r2SCAN+rVV10 run on K2MgSn2S6 (C2/m) finished: calculated smallest same-k valence-to-conduction gap with SOC = 2.40 eV